Calculated properties

Q: What does r²SCAN give for trigonal Co3Ni5Sn4 (space group No. 156)?
A: The ρ_calc is 9.514 g cm⁻³, the mean nearest-neighbour (NN) spacing is 2.506 Å, the a is 4.275 Å, the c lattice constant is 10.42 Å and the mean bond length between the Sn site and its 11 nearest neighbours is 2.669 Å.

Q: What does r²SCAN give for ScZn4As2 (space group P42/mnm)?
A: The ρ_calc is 6.061 g cm⁻³, the mean nearest-neighbour (NN) spacing is 2.686 Å, the a is 8.094 Å, the c lattice constant is 3.817 Å and the mean bond length between the Zn site and its 9 nearest neighbours is 2.732 Å.

Task: estimate the HSE result for trigonal MgCd2HgTe4 (space group No. 156) (P3m1-type order, 30% pairs of dissimilar atoms).
Answer: ρ_calc 5.700 g cm⁻³, mean nearest-neighbour (NN) spacing 2.826 Å, a 4.623 Å and c lattice constant 30.22 Å

Q: What does r²SCAN+rVV10 give for MnPt3Se8 (space group C2/m)?
A: The ρ_calc is 8.296 g cm⁻³, the mean nearest-neighbour (NN) spacing is 2.513 Å, the a is 10.72 Å, the b is 7.407 Å, the c lattice constant is 8.345 Å and the cell angle beta (conventional cell) is 129.8 deg.